First-principles data

Calculations on NaYI4 [P2/c] with DFT (r2SCAN) yield a volume of 41.3 Å³ per atom.
With DFT (r2SCAN), we obtain for the (112) face of Ga₃Fe₅Ge₂ [Cmcm] a surface energy of 1.52 J/m².
With hybrid DFT (HSE06), we obtain for Ca2WO5 [P21/c] a calculated band gap of 4.37 eV.
Calculations on the (100) face of beta-MoAg₂O₄ with HSE06, as a correction to r2SCAN+rVV10 yield an ionisation energy by HSE06 of 6.97 eV and an electron affinity by HSE06 of 3.39 eV.
With DFT (r2SCAN), we obtain for Co₆TiGe₆ [P6/mmm] a volume of 12.6 Å³ per atom.
With r2SCAN+rVV10, we obtain for a neutral Cd vacancy in Cd5In2Se8 [I-4m2] a change of the net moment by a vacancy of 0.00 μB.
Calculations on Ba8Sr7RuO2(O2)15 [P1] with DFT (r2SCAN) yield a shear modulus of 27 GPa and a Young's modulus of 71 GPa.
Calculations on Sc16O15 [R-3m] with DFT (r2SCAN) yield a net magnetic moment of 0.00 μB per atom.
Calculations on AlNi₆W [P4/mmm] with DFT (r2SCAN) yield a bulk modulus of 231 GPa.
With DFT (r2SCAN), we obtain for Bi2InO4F [C2/m] a density of 9.08 g/cm³, an energy above competing phases of 51 meV/atom and a cohesive energy of 4.06 eV/atom.
Calculations on ThNI [P4/nmm] with r2SCAN+rVV10 yield a bulk modulus of 39 GPa.
With DFT (r2SCAN), we obtain for the (112̄0) face of SnHfCu₂ [P6₃/mmc] (remark: on (11−20), O next to Hf, H to Cu and Hf) a barrier to splitting adsorbed H2O in r2SCAN of 0.51 eV, an energy of H2O's fragments side by side in r2SCAN of -2.59 eV and a transition-state energy for splitting H2O in r2SCAN of -0.785 eV.